DFT results

Task: estimate the HSE06 result for antiperovskite Ti3AlN (geometry optimized at the r²SCAN level) (remark: the lattice has imaginary phonons at 295 K in one or more functionals).
Answer: average Fermi velocity 2.57 ×10⁵ m/s

Q: What does ωB97M-V//ωB97X-D3(BJ) give for the gas-phase dissociation Nb(NtBu)⁻ → Nb + NtBu⁻ (remark: not checked against measurements; unsure, as CCSD(T) disagrees)?
A: The E_diss at 0 K is 5.69 eV.

Q: What does HSE06 give for an O vacancy near the interface of SiO2 on the polar faces of 4H-SiC (amorphous SiO2 on 4H-SiC(000-1) (C face), interface no. 2, 5.3 Å from the interface into the SiO2, site with 2 Si nearest neighbours) (remark: one site in one model; a metastable level; this method missed its lab check)?
A: The Et − Ev (+2/+1), 4H-SiC is 1.11 eV, the +2/+1 charge-transition level with respect to the 4H-SiC CBM, positive below it is 2.02 eV, the (+2/+1) charge transition level above the VBM of amorphous SiO2 is 3.27 eV and the conduction band minimum of amorphous SiO2 minus the (+2/+1) charge transition level is 4.21 eV.

Q: What does HSE06 give for Zn(Si) in 4H-carborundum (polytype 4H, h site of the Si sublattice, defect charge -2) (remark: from a small supercell, whose images affect the defect strongly)?
A: The on-site IFC of Zn (softest axis) is 13.1 eV/Å², the Zn self-force constant in the principal direction of intermediate stiffness is 13.7 eV/Å² and the largest eigenvalue of the on-site force-constant matrix of Zn is 13.7 eV/Å².

Q: What does rev-vdW-DF2 give for SiBrCl3 on Si-terminated TaSi2(10-12)?
A: The Cl–Si bond length in the adsorbate is 2.04 Å and the Si–Br bond length in the adsorbate is 2.21 Å.

Task: estimate the r2SCAN result for a Zn atom (bonded to 4 O; 3.68 Å from the defect) at an O vacancy (charge 0; the missing O was bonded to 1 In, 1 Ga and 1 Zn; nearest metals Ga at 1.6 Å, In at 2.4 Å, Zn at 2.5 Å, Zn at 2.8 Å and In at 3.0 Å) in amorphous InGaZnO4 (cooled at 270 K/ps) (remark: not checked against measurements; a learned potential made the glass; it may ionize in a larger cell; with the core hole its sign may differ).
Answer: Zn 1s BE shift (initial state only) vs. mean Zn BE of the defect-free film -0.01 eV and initial-state Zn 1s core-level shift (CLS) from the same atom's binding energy in the pristine structure 0.06 eV

Task: estimate the r²SCAN ΔSCF on r²SCAN+rVV10 geometries result for an N atom (in C2H9N2Si; bonded to H, N and Si) of the adsorbed product of the step O-SiMe2(NMe2)* + N2H4 → O-SiMe2(NHNH2)* + HNMe2 (earlier: SiMe2(NMe2)2 binds at O-H and loses NMe2 as HNMe2) on α-cristobalite SiO2(101) with 4.9 single silanols per nm² (coverage 0.61 per nm²) (remark: its lab check passed, but had no case like this; the product may have lower forms).
Answer: binding energy Eb of the nitrogen 1s level with respect to the vacuum level of the surface without adsorbates (calibrated to one measured line) 405.00 eV

Task: estimate the harmonic transition-state theory on rev-vdW-DF2 result for the reaction Ru(Me-amd)2* + O* → Ru(CH3NC(CH2)NCH3)(Me-amd)* + OH* on Ru(10-11) (Me-amd: N,N'-dimethylacetamidinate) (remark: this method missed its lab check on barriers; a lower path, on which other bonds change too, may exist).
Answer: log10 k_fwd (s⁻¹ per site, unit coverages) at 200 °C -0.7, log10 k_fwd (s⁻¹ per site, unit coverages) at 300 °C 1.8, log10 k_fwd (s⁻¹ per site, unit coverages) at 400 °C 3.6 and log10 of the reverse reaction rate per site in s⁻¹ at unit coverages and 300 °C 2.6

Q: What does scalar-relativistic LDA give for an isolated pair of neutral K and Fe atoms (lowest electronic state found, relative to the separate atoms) (remark: not checked against measurements)?
A: The interaction potential at an internuclear distance of 0.5 Å is 943.7 eV, the interaction potential at an internuclear distance of 0.6 Å is 523.1 eV, the interaction potential at an internuclear distance of 0.7 Å is 283.1 eV, the interaction potential at an internuclear distance of 0.8 Å is 161.6 eV, the interaction potential at an internuclear distance of 0.9 Å is 98.37 eV and the interaction potential at an internuclear distance of 1 Å is 62.31 eV.

Q: What does PBEsol give for W adatom on W(321) (bcc) (ideal bulk termination) (remark: not checked against measurements)?
A: The ΔEf (bulk reference) is 0.80 eV.

Task: estimate the PBE0-D3(BJ)//ωB97X-D3(BJ) result for the reaction Pt(CO)3(PH3)(g) + e⁻ → Pt(CO)2(PH3)⁺(g) + CO(g) + 2e⁻ (remark: not checked against measurements).
Answer: thermochemical threshold at 0 K 8.54 eV

Q: What does r²SCAN-D4//PBE0-D3(BJ) give for the gas-phase reaction SbH2(OMe) → SbH3 + HCHO (remark: not checked against measurements)?
A: The single-step enthalpy barrier at 298 K is 225.6 kJ/mol.

Task: estimate the HSE06 result for interstitial C in In3AlAs4 (P-43m) (an ordered alloy) (remark: a charge may not be stable; a lower state may be missing; this method missed its lab check).
Answer: highest stable defect charge state 2 e

Task: estimate the r²SCAN-D4/SMD//B3LYP-D4 result for the aqueous cleavage of the Si-O bond of Si(OSiH3)2(OH)-OSiH3 (a cluster model of SiO2) by H2PO4⁻ (3 further explicit waters, etchant at 1 mol/L, associative path) (remark: this method missed its lab check; the change with temperature is unreliable).
Answer: log10 of the reaction rate per bond in 1/s from the Eyring equation at 80 °C with 1 M etchant 3.8 and log10 of the reaction rate per bond in 1/s from the Eyring equation at 160 °C with 1 M etchant 3.4

Q: What does r2SCAN give for the P(N)–H(i) center in wurtzite gallium(III) nitride (in the q = -1 charge state)?
A: The Bader effective charge of an individual Ga atom at a distance of 0.3 Å from the defect center is 1.46 e, the Bader effective charge of an individual N atom at a distance of 2.0 Å from the defect center is -1.60 e, the mean QTAIM charge q(N) of 2 atoms 2.1 Å from the centre of the defect is -1.61 e, the mean QTAIM charge q(Ga) of 3 atoms 3.1 Å from the centre of the defect is 1.62 e, the mean QTAIM charge q(Ga) of 2 atoms 3.4 Å from the centre of the defect is 1.42 e and the Bader effective charge of an individual Ga atom at a distance of 3.5 Å from the defect center is 1.44 e.

Task: estimate the r²SCAN ΔSCF on r²SCAN+rVV10 geometries result for a C atom (bonded to 3 H and C) of intact adsorbed EtI on amorphous HfO2 with a surface OH density of 6.7 nm⁻² (adsorption density 0.84 nm⁻²) (remark: not checked against measurements; one small patch, and a learned potential made the glass).
Answer: core-level C 1s binding-energy shift (relative to C bonded to 3 H and C in gaseous EtI) -1.20 eV, initial-state part of the C 1s shift (relative to C bonded to 3 H and C in gaseous EtI) -0.11 eV and final-state (screening) part of the C 1s shift (relative to C bonded to 3 H and C in gaseous EtI) -1.09 eV

Task: estimate the LAK ΔSCF on r²SCAN geometries result for an In atom (neighbours O at 2.07, 2.08, 2.19, 2.20 and 2.24 Å; nearest metal Ga at 3.28 Å; 2.59 Å from the defect) at an O vacancy (charge +2; the missing O was bonded to 2 In and 1 Ga; nearest metals Ga at 1.8 Å, In at 2.5 Å, In at 2.6 Å, In at 2.9 Å and In at 3.4 Å) in non-crystalline In-Ga oxide of metal composition In:Ga = 2:1 (remark: not checked against measurements; a learned potential made the glass; includes a lasting rearrangement of the glass; without the cell's charged background, about 0.2 eV higher per unit of positive charge).
Answer: In 3d core-level binding energy shift relative to the In average in the defect-free film 0.48 eV

Task: estimate the r²SCAN-D4//ωB97X-D3(BJ) result for the gas-phase dissociative ionization e⁻ + IrMeF2 → IrMeF⁺ (rearranged) + F + 2 e⁻ (remark: not checked against measurements).
Answer: thermochemical threshold at 0 K 13.12 eV

Q: What does r²SCAN+rVV10 give for hafnium-doped, cation-deficient Al0.67Sc0.33N, hexagonal BN-like polymorph with planarity enforced, 18.8% dopant and 6.25% compensating vacancies on cation sites (fully relaxed Al20Sc16Hf9N48 supercell, one special quasi-random structure) (remark: not checked against measurements)?
A: The relative energy with respect to the wurtzite phase is 14.8 meV per formula unit.

Task: estimate the r²SCAN-D4/SMD//B3LYP-D4 result for the neutral hydrolysis of the Si–H bond of SiGe in aqueous media (cluster model: Si(GeH3)3–H) (3 additional explicit water molecules, pure water, associative mechanism) (remark: this method missed its lab check).
Answer: activation free energy at 25 °C (largest rise from the reactants or any earlier minimum) 119.6 kJ/mol and log10 k (Eyring, per bond, k in s⁻¹, 25 °C, pure water) -8.2

Task: estimate the ωB97M-V//ωB97X-D3(BJ) result for the gas-phase dissociative ionization e⁻ + C2F5CH2OH → CF3CF2CHOH + H⁺ + 2 e⁻ (parent molecule: 2,2,3,3,3-pentafluoro-1-propanol).
Answer: thermochemical threshold at 0 K 17.44 eV

Task: estimate the optB88-vdW//rev-vdW-DF2 result for AlH(CH3)(ads) → Al(CH3)(ads) + H(ads) on Al-terminated γ-TiAl(110) (remark: this method puts whole depositions too far uphill).
Answer: surface reaction energy ΔE, each adsorbate in its own cell -0.50 eV

Task: estimate the a collision-limit estimate on PBE0-D3(BJ) result for the gas-phase reaction SiH2Me2 → SiHMe2 + H (remark: not checked against measurements).
Answer: log10 of the upper limit to the high-pressure-limit rate constant (s⁻¹) at 200 °C -23.8, log10 of the upper limit to the high-pressure-limit rate constant (s⁻¹) at 300 °C -16.6 and log10 of the upper limit to the high-pressure-limit rate constant (s⁻¹) at 400 °C -11.6

Task: estimate the HSE06 on r²SCAN geometries result for an O atom (bonded to 2 In and 1 Zn; 2.69 Å from the defect) at interstitial H (charge -1; as H on metal; nearest metals In at 1.8 Å, In at 2.1 Å, Zn at 2.2 Å, Zn at 2.8 Å and Ga at 3.0 Å) in In-Ga-Zn oxide (amorphous, 4:1:1 metal atomic ratio) (remark: such values missed their lab check; a learned potential made the glass; the structure isn't a minimum in HSE06; usually not the lowest form at this charge).
Answer: ¹⁷O quadrupolar coupling constant C_Q 4.95 MHz